Calculated properties

| Formula | Space group | Case | Method | Remark | Result |
|---|---|---|---|---|---|
| α-Al2O3 | - | interstitial Ta, in its lowest form at each charge | DD-r2SCAN | the supercell may bias an open shell's anisotropy; not checked against measurements | slope of the formation energy with tensile biaxial strain in the (001) plane (charge +1, Fermi level at the valence band top) -499 meV/%; slope of the formation energy with tensile strain under uniaxial stress along [100] (charge +1, Fermi level at the valence band top) -176 meV/% |
| quartz (SiO2) | P3221, No. 154 | complex of a B-for-Si substitution and a S-for-O substitution, in its lowest form at each charge | HSE06 | the supercell may bias an open shell's anisotropy; not checked against measurements | slope of the formation energy with tensile biaxial strain in the (001) plane (charge 0) -64 meV/%; slope of the formation energy with tensile strain under uniaxial stress along [100] (charge 0, minimum over orientations) -81 meV/%; slope of the formation energy with tensile strain under uniaxial stress along [100] (charge 0, maximum over orientations) 8 meV/% |
| cubic Y2O3 | - | Sc-for-Y substitution, in its lowest form at each charge | DD-r2SCAN | the supercell may bias an open shell's anisotropy; not checked against measurements | slope of the formation energy with tensile biaxial strain in the (001) plane (charge +1, Fermi level at the valence band top, minimum over orientations) 31 meV/%; slope of the formation energy with tensile biaxial strain in the (001) plane (charge +1, Fermi level at the valence band top, maximum over orientations) 90 meV/%; slope of the formation energy with tensile strain under uniaxial stress along [110] (charge +1, Fermi level at the valence band top, minimum over orientations) 5 meV/%; slope of the formation energy with tensile strain under uniaxial stress along [110] (charge +1, Fermi level at the valence band top, maximum over orientations) 40 meV/% |
| ordered Hf0.5Zr0.5O2 | Pc, No. 7 | complex of a N-for-O substitution and a Sr-for-Hf substitution, an ordered alloy, in its lowest form at each charge | DD-r2SCAN | the supercell may bias an open shell's anisotropy; not checked against measurements | slope of the formation energy with tensile biaxial strain in the (001) plane (charge +2, Fermi level at the valence band top) -270 meV/%; slope of the formation energy with tensile strain under uniaxial stress along [100] (charge +2, Fermi level at the valence band top) -179 meV/% |
| HfO2 | Pca21, No. 29 | complex of a N-for-O substitution and a Sc-for-Hf substitution, in its lowest form at each charge | r2SCAN | the supercell may bias an open shell's anisotropy; not checked against measurements | slope of the formation energy with tensile biaxial strain in the (001) plane (charge +1, Fermi level at the valence band top) -25 meV/%; slope of the formation energy with tensile strain under uniaxial stress along [100] (charge +1, Fermi level at the valence band top) 28 meV/% |
| rhombohedral perovskite AlLaO3 | - | Ca-for-La substitution, in its lowest form at each charge | HSE06 | rough, as the host's stress is far from linear; the supercell may bias an open shell's anisotropy; not checked against measurements | slope of the formation energy with tensile biaxial strain in the (001) plane (charge 0) 32 meV/%; slope of the formation energy with tensile strain under uniaxial stress along [100] (charge 0, minimum over orientations) -50 meV/%; slope of the formation energy with tensile strain under uniaxial stress along [100] (charge 0, maximum over orientations) 40 meV/% |
| monoclinic Ga2O3 | - | complex of an Al-for-Ga substitution and a Mg-for-Ga substitution, in its lowest form at each charge | HSEsol | the supercell may bias an open shell's anisotropy; not checked against measurements | slope of the formation energy with tensile biaxial strain in the (001) plane (charge +1, Fermi level at the valence band top) -20 meV/%; slope of the formation energy with tensile strain under uniaxial stress along [100] (charge +1, Fermi level at the valence band top) 2 meV/% |
| rutile SnO2 | P42/mnm | Co on Sn's site, in its lowest form at each charge | r2SCAN | the supercell may bias an open shell's anisotropy; not checked against measurements | slope of the formation energy with tensile biaxial strain in the (001) plane (charge 0) 149 meV/%; slope of the formation energy with tensile strain under uniaxial stress along [100] (charge 0) 30 meV/% |
| β-Si3N4 | - | complex of a C-for-N substitution and a Ge-for-Si substitution, in its lowest form at each charge | r2SCAN | the supercell may bias an open shell's anisotropy; not checked against measurements | slope of the formation energy with tensile biaxial strain in the (001) plane (charge 0) -269 meV/%; slope of the formation energy with tensile strain under uniaxial stress along [100] (charge 0, minimum over orientations) -84 meV/%; slope of the formation energy with tensile strain under uniaxial stress along [100] (charge 0, maximum over orientations) -68 meV/% |
| monoclinic ZrO2 | - | complex of a C-for-O substitution and a Si-for-Zr substitution, in its lowest form at each charge | HSE06 | the supercell may bias an open shell's anisotropy; not checked against measurements | slope of the formation energy with tensile biaxial strain in the (001) plane (charge +3, Fermi level at the valence band top) -12 meV/%; slope of the formation energy with tensile strain under uniaxial stress along [100] (charge +3, Fermi level at the valence band top) -22 meV/% |
| B1 MgO | - | complex of a N-for-O substitution and a N-for-O substitution, in its lowest form at each charge | r2SCAN | the supercell may bias an open shell's anisotropy; not checked against measurements | slope of the formation energy with tensile biaxial strain in the (001) plane (charge -1, Fermi level at the valence band top, minimum over orientations) -109 meV/%; slope of the formation energy with tensile biaxial strain in the (001) plane (charge -1, Fermi level at the valence band top, maximum over orientations) -83 meV/%; slope of the formation energy with tensile strain under uniaxial stress along [110] (charge -1, Fermi level at the valence band top, minimum over orientations) -84 meV/%; slope of the formation energy with tensile strain under uniaxial stress along [110] (charge -1, Fermi level at the valence band top, maximum over orientations) 5 meV/% |
| argutite (GeO2) | - | complex of an As-for-Ge substitution and a N-for-O substitution, in its lowest form at each charge | DD-r2SCAN | the supercell may bias an open shell's anisotropy; not checked against measurements | slope of the formation energy with tensile biaxial strain in the (001) plane (charge +1, Fermi level at the valence band top) -22 meV/%; slope of the formation energy with tensile strain under uniaxial stress along [100] (charge +1, Fermi level at the valence band top) -6 meV/% |